Calculated properties

[r²SCAN] NaSmP4O12 [P21/c]: effective electron mass in the b direction = 0.63 m_e, electron mass transverse to that direction = 0.60 m_e
[r2SCAN+U] Ba2MnPtO6 [P-3m1]: effective mass of electrons in the (001) plane = 3.9 m_e, c-axis electron effective mass = 3.8 m_e
[r²SCAN] CaCd4O5 [I4/m]: effective mass of electrons in the (001) plane = 0.21 m_e, c-axis electron effective mass = 0.24 m_e
[r2SCAN+rVV10] CsRbRu2S4 [Cm]: effective mass of electrons at an angle of 2° to the crystallographic c axis = 1.8 m_e, effective mass of conduction electrons along a direction inclined 2° to the reciprocal lattice vector a* = 5.3 m_e, effective electron mass in the b direction = 12 m_e